DFT results

crystal & symmetry & case & theory & remark & result \\
\hline
polar Pca2₁ phase of ZrO$_{2}$ with 3.12 cat.% Ce & - & all stresses relaxed to zero, one SQS model Zr$_{31}$CeO$_{64}$, homogeneous (not domain-wall) switching with polar and spacer layers swapped & r2SCAN meta-GGA & the same calculation in r2SCAN+rVV10 missed its lab check; real films switch at far lower fields & intrinsic coercive field from the path's steepest slope (forward) 9.6 MV/cm; intrinsic coercive field from the path's steepest slope (backward) 9.5 MV/cm \\
gas-phase DEA reaction SiBr$_{2}$I$_{2}$ + e⁻ → SiBrI$_{2}$ + Br⁻ & - & - & B2GP-PLYP-D3(BJ)//ωB97X-D3(BJ) & not checked against measurements & thermochemical threshold energy at 0 K 0.35 eV \\
aqueous Si-Si cleavage reaction between HF and the Si(OH)$_{3}$-SiH$_{3}$ cluster model of silicon & - & associative pathway, 2 additional explicit waters, etchant concentration 1 mol/L & DLPNO-CCSD(T)/CBS//B3LYP-D4 plus ωB97M-V/SMD solvation & this method missed its lab check & Gibbs energy of the reactant complex relative to the separated reactants (25 °C) 24.3 kJ/mol; Gibbs energy of the first transition state relative to the separated reactants (Si-F forms and 2 H transfers, 25 °C) 68.6 kJ/mol; Gibbs energy of the intermediate relative to the separated reactants (adduct, 25 °C) 62.3 kJ/mol; Gibbs energy of the second transition state relative to the separated reactants (Si-Si breaks and 2 H transfers, 25 °C) 95.5 kJ/mol; Gibbs energy of the product complex relative to the separated reactants (25 °C) -118.0 kJ/mol \\
single N-for-O substitution in an amorphous oxide with cation composition In:Ga:Zn = 2:2:1 & - & oxygen position formerly bound to one zinc (1.91 Å) and three indium atoms (2.14, 2.18, 2.25 Å) & r2SCAN meta-GGA & a learned potential made the glass; not checked against measurements, and a related check on crystals missed; a single hole may be bound too weakly; one site in one model & transition level below conduction band (+1/0) 0.69 eV; transition level below conduction band (0/-1) 0.38 eV; transition level above valence band (+1/0) 0.79 eV; transition level above valence band (0/-1) 1.11 eV \\
V_O close to the interface in SiO$_{2}$/Si(001) model 2 & - & d$_{int}$ = 0.8 Å (in Si, from interface #1) & HISS & one site in one model; shallow levels aren't counted & stable charge across the gap of Si 0.00 e \\
amorphous In-Ga-Zn oxide (In:Ga:Zn = 3:1:2) & - & In atom (bonded to 5 O and 1 H; to 5 O without the defect; 2.22 Å from the defect) at an O vacancy holding two H (charge +2; as one H on metal and a hydroxyl; the missing O was bonded to 4 In; nearest metals In at 2.0 Å, In at 2.2 Å, In at 2.3 Å, In at 2.5 Å and Ga at 3.5 Å) & r2SCAN meta-GGA & not checked against measurements; a learned potential made the glass; includes a lasting rearrangement of the glass; without the cell's charged background, about 0.2 eV higher per unit of positive charge; with the core hole its sign may differ & initial-state In 1s binding-energy shift (relative to its element's mean in the defect-free film) 0.40 eV; initial-state In 1s binding-energy shift (relative to the same atom without the defect) -0.01 eV \\
α-quartz silica & - & Si-site Zr, M$_{tot}$ = 0 μ_B at q = 0, M$_{tot}$ = 1 μ_B at q = -1 & HISS & the same atoms are lower as another defect; such values missed their lab check & relaxation energy (charge 0, from the geometry of charge -1) 1.69 eV; Huang Rhys factor (charge 0, from the geometry of charge -1) 62; effective phonon energy (charge 0, along the 0/-1 configuration coordinate) 23 meV; effective phonon energy (charge -1, along the 0/-1 configuration coordinate) 27 meV; emission width at 0 K (hole capture at charge -1) 0.62 eV \\
gas-phase ligand exchange between AlF$_{3}$ and SiCl$_{4}$ to form AlClF$_{2}$ and SiCl$_{3}$F & - & - & r2SCAN-D4//ωB97X-D3(BJ) & not checked against measurements & reaction enthalpy at 298 K -31.5 kJ/mol \\
bare (111) face of copper & - & (cyclopentadienyl)tris(dimethylamido)hafnium adsorbed on a full inhibitor layer of methanesulfonic acid (bound by MeSO3H → CH3SO3* + ½ H2; 5.4 per nm²), cell footprint 1.48 nm², gas pressure set to 10 Pa & transition-state theory on optB88-vdW//r2SCAN+rVV10 & not checked against measurements; the reference layer relaxed to a lower form; with estimated vibrations & log10 of the equilibrium fractional coverage by the intact molecule, ignoring reactions (250 °C) -7.1 \\
amorphous mixed oxide of indium, gallium and zinc in the atomic proportions 1:2:1 & - & O atom (bonded to 3 Ga; 3.26 Å from the defect) at an O vacancy (charge 0; the missing O was bonded to 2 Ga and 1 Zn; nearest metals Zn at 1.6 Å, Ga at 1.6 Å, Ga at 1.6 Å, Ga at 3.1 Å and Ga at 3.3 Å) & HSE06 on r2SCAN geometries & such values missed their lab check; a learned potential made the glass & quadrupole coupling C_Q of ¹⁷O 5.89 MHz \\
first transition state in the aqueous oxidation of the Si-Si bond of SiH2(SiH3)-SiH3 (a cluster model of silicon) by HO2⁻ & - & 3 further explicit waters, etchant at 1 mol/L, multistep oxidation; at this point: Si-O forms & ωB97M-V/SMD//B3LYP-D4 & - & Si-Si Wiberg bond order (bond to the leaving group) 0.99; intrinsic atomic orbital charge on the central Si 0.20 e; intrinsic atomic orbital charge on the leaving Si 0.44 e \\
a-InGaZnO$_{4}$ (low density, 5.24 g/cc) & - & O atom (bonded to 2 Ga and 1 Zn; 3.60 Å from the defect) at interstitial H (charge -1; as H on metal; nearest metals Ga at 1.6 Å, Ga at 2.5 Å, In at 2.7 Å, Ga at 3.2 Å and Ga at 3.8 Å) & r2SCAN meta-GGA & such values missed their lab check; a learned potential made the glass; usually not the lowest form at this charge & quadrupole coupling C_Q of ¹⁷O 5.22 MHz; field-gradient asymmetry η 0.66 \\
amorphous mixed oxide of indium, gallium and zinc in the atomic proportions 1:1:2 & - & In atom (bonded to 5 O; 3.33 Å from the defect) at interstitial H (charge -1; as a hydroxyl; nearest metals In at 2.5 Å, In at 2.6 Å, Zn at 2.6 Å, Zn at 2.8 Å and In at 2.9 Å) & r2SCAN meta-GGA & such values missed their lab check, which had only other elements; a learned potential made the glass; metals trap two of the electrons, and in HSE06 such forms are almost never as stable as charge +1 & quadrupole coupling C_Q of ¹¹⁵In -220 MHz; field-gradient asymmetry η 0.12 \\
Al_i in a-SiN:H ([H] = 20 at.%) & - & in charge state +1, E$_{F}$ = (E$_{VBM}$ + E$_{CBM}$)/2, averaged over the most favourable site per cell & r2SCAN meta-GGA & not checked against measurements; the glass is a bond-switching model; the guest binds to a flaw of the glass in some cells & solution energy (against bulk Al) -0.74 eV; solution energy (against a free Al atom) -4.32 eV \\
nitrided SiO2 on 4H-SiC(11-20) & - & N atom (bonded to 3 Si at 1.69 to 1.85 Å; 1.7 Å from the defect's centre; 0.8 Å into the 4H-SiC from the interface) at a Si dangling bond (backed by two C and one N) (charge +1; 0.9 Å into the 4H-SiC from the interface) in a stack & HSE06 ΔSCF & atoms' shifts narrowly missed their lab check; one small model of the interface & core-level N 1s binding-energy shift (relative to the same atom without the defect) 1.11 eV \\
bare (110) face of molybdenum & - & reaction [C5H14NSi]* + InMe3 → Me* + [C5H14NSi]InMe2* (InMe3 = trimethylindium) at a full inhibitor layer of (dimethylamino)trimethylsilane (bound by SiMe3(NMe2) → SiC5H14N* + ½ H2; 2.0 per nm²), cell footprint 1.54 nm², gas pressure set to 10 Pa & transition-state theory on rev-vdW-DF2//r2SCAN+rVV10 & not checked against measurements; from a constrained structure, not a true saddle; the product can fall back, so it assumes a further step that takes 1 s; with estimated vibrations & log10 of the net rate per site in s⁻¹, ignoring competing reactions (150 °C) -17.7; log10 of the net rate per site in s⁻¹, ignoring competing reactions (250 °C) -17.2; log10 of the net rate per site in s⁻¹, ignoring competing reactions (350 °C) -16.7 \\
tungsten disilicide & I4/mmm, #139 & stacking fault on the (110) plane, fault vector 1/4[1$\bar{1}$1], 2% in-plane biaxial tensile strain & LDA on r2SCAN geometries & the same calculation in r2SCAN missed its lab check & fault energy 372 mJ/m² \\
CF$_{2}$ on clean Ge(100)-p(2×2) with buckled dimers & - & undissociated, 0.78 molecules/nm² & r2SCAN+rVV10 & - & net Bader charge on the adsorbate -0.63 e; vacuum level shift on adsorption 0.22 eV \\
substitutional Cu at the Al site of the Σ5 (310)[001] symmetric tilt grain boundary in CsCl-type IrAl & - & 0.85 nm² per solute atom & DFT (PBEsol) & not checked against measurements & segregation energy from a substitutional site in bulk IrAl (negative if bound) (most stable site) -0.08 eV \\
gas-phase dissociative electron attachment e⁻ + SiH2MeCl → SiH2Cl⁻ + CH3 & - & - & PBE0-D3(BJ)//ωB97X-D3(BJ) & not checked against measurements & thermochemical threshold energy at 0 K 1.99 eV \\
CaZnSn & P63mc & r2SCAN structure & r2SCAN + spin-orbit coupling + Boltzmann transport with a constant relaxation time & the same calculation in r2SCAN missed its lab check on Hall coefficients for a constant mean free path; the mean Hall coefficient's sign depends on the scattering that is assumed & ordinary weak-field Hall coefficient at 295 K (negative if electron-like) (field along a) 50.1 ×10⁻¹⁰ m³/C; ordinary weak-field Hall coefficient at 295 K (negative if electron-like) (field along c) 25.0 ×10⁻¹⁰ m³/C; ordinary weak-field Hall coefficient at 295 K (negative if electron-like) (averaged over directions) 41.7 ×10⁻¹⁰ m³/C \\
zinc-blende indium phosphide & F$\bar{4}$3m, #216 & interstitial P, charge 0, spin 1/2, about Cs symmetry, nucleus: P with 4 In at 2.52 to 2.56 Å, 4.16 Å from the atom with the most spin, mean of 2 alike & HSE06 hybrid DFT & - & net spin on the atom (in its Voronoi cell) 0.011 electrons; net s spin on the atom (in its PAW sphere) 0.001 electrons; net p spin on the atom (in its PAW sphere) 0.005 electrons \\
aqueous Al(OH)$_{2}$(H$_{2}$O)-SbH$_{2}$ + HCl reaction (Al–Sb cleavage, AlSb cluster model) & - & extra explicit H2O: 3, etchant: 1 mol/L, preassociated, pathway: metal binds incoming ligand first & PBE0-D3(BJ)/SMD//B3LYP-D4 & this method missed its lab check; the metal has fewer neighbors than in many solids, so may react far more easily than its film; the metal may hold too few waters; ωB97M-V's barriers on metals are below measured ones & Gibbs energy barrier at 25 °C (largest rise from the reactants or any minimum reached first) 38.9 kJ/mol; log10 of the Eyring rate per bond in s⁻¹ (25 °C, 1 mol/L of preassociated etchant) 6.0 \\
polar o-Hf$_{0.5}$Zr$_{0.5}$O$_{2}$ co-doped on the cation sublattice with La (6.25%) and Ta (6.25%) & - & fully relaxed, one Hf$_{14}$Zr$_{14}$La$_{2}$Ta$_{2}$O$_{64}$ SQS, lowest unconstrained polarization switching pathway found for 32 f.u. & HSE06 on r2SCAN+rVV10 geometries & - & theoretical band gap (at the transition state) 5.40 eV \\